DFT results

With r2SCAN meta-GGA, we obtain for LaY4Sc2 in P1 a La 5d PDOS at E_F (states/eV/La atom) of 0.84, a La 4f PDOS at E_F (states/eV/La atom) of 0.11, an Y 4d PDOS at E_F (states/eV/Y atom) of 0.93 and a Sc 3d PDOS at E_F (states/eV/Sc atom) of 1.06.
With r2SCAN meta-GGA, we obtain for the Ca-Pd-Ag compound Ca4PdAg2 in R-3m a Ca 3d PDOS at E_F (states/eV/Ca atom) of 0.47, a Pd 4d PDOS at E_F (states/eV/Pd atom) of 0.061 and an Ag 4d PDOS at E_F (states/eV/Ag atom) of 0.020.
Calculations on FeIBr5 in C2/c with r2SCAN+U+rVV10 yield a Fe 3d PDOS at E_F (states/eV/Fe atom) of 0.42, an I 5p PDOS at E_F (states/eV/I atom) of 0.59 and a Br 4p PDOS at E_F (states/eV/Br atom) of 0.11.
With r2SCAN meta-GGA, we obtain for the Ag-Au-Zn compound Ag4AuZn8 in Pmm2 an Ag 4d PDOS at E_F (states/eV/Ag atom) of 0.031, an Au 5d PDOS at E_F (states/eV/Au atom) of 0.044 and a Zn 3d PDOS at E_F (states/eV/Zn atom) of 0.004.
Calculations on the Ti-Ag-Bi compound Ti6AgBi2 in P-62m with r2SCAN meta-GGA yield a Ti 3d PDOS at E_F (states/eV/Ti atom) of 1.04, an Ag 4d PDOS at E_F (states/eV/Ag atom) of 0.11, a Bi 6s PDOS at E_F (states/eV/Bi atom) of 0.004 and a Bi 6p PDOS at E_F (states/eV/Bi atom) of 0.054.
With r2SCAN meta-GGA, we obtain for the Y-Mg-Co-Ni compound YMgCo2Ni2 in Imm2 an Y 4d PDOS at E_F (states/eV/Y atom) of 0.30, a Co 3d PDOS at E_F (states/eV/Co atom) of 0.56 and a Ni 3d PDOS at E_F (states/eV/Ni atom) of 0.27.
Calculations on LaRu2IrB2 (lanthanum ruthenium iridium boride) in Cmmm with r2SCAN meta-GGA yield a La 5d PDOS at E_F (states/eV/La atom) of 0.30, a La 4f PDOS at E_F (states/eV/La atom) of 0.096, an Ir 5d PDOS at E_F (states/eV/Ir atom) of 0.37, a Ru 4d PDOS at E_F (states/eV/Ru atom) of 0.92 and a B 2p PDOS at E_F (states/eV/B atom) of 0.16.
With r2SCAN meta-GGA, we obtain for V2PtN (vanadium platinum nitride) in P6_3/mmc a V 3d PDOS at E_F (states/eV/V atom) of 0.89, a Pt 5d PDOS at E_F (states/eV/Pt atom) of 0.56 and a N 2p PDOS at E_F (states/eV/N atom) of 0.069.
With r2SCAN meta-GGA, we obtain for the Li-Sm-Bi compound Li3SmBi2 in P-3m1 a Sm 5d PDOS at E_F (states/eV/Sm atom) of 0.10, a Bi 6s PDOS at E_F (states/eV/Bi atom) of 0.00 and a Bi 6p PDOS at E_F (states/eV/Bi atom) of 0.017.
With r2SCAN meta-GGA, we obtain for Zr3Ti3GeSi2 in P-62m a Zr 4d PDOS at E_F (states/eV/Zr atom) of 0.64, a Ti 3d PDOS at E_F (states/eV/Ti atom) of 0.88, a Ge 4s PDOS at E_F (states/eV/Ge atom) of 0.013, a Ge 4p PDOS at E_F (states/eV/Ge atom) of 0.031 and a Si 3p PDOS at E_F (states/eV/Si atom) of 0.11.
Calculations on rock-salt niobium monocarbide in Fm-3m with r2SCAN meta-GGA yield a Nb 4d PDOS at E_F (states/eV/Nb atom) of 0.51 and a C 2p PDOS at E_F (states/eV/C atom) of 0.16.
With r2SCAN meta-GGA, we obtain for ScTiNiSi2 (scandium titanium nickel silicide) in C2/m a Sc 3d PDOS at E_F (states/eV/Sc atom) of 0.44, a Ti 3d PDOS at E_F (states/eV/Ti atom) of 0.90, a Ni 3d PDOS at E_F (states/eV/Ni atom) of 0.43 and a Si 3p PDOS at E_F (states/eV/Si atom) of 0.18.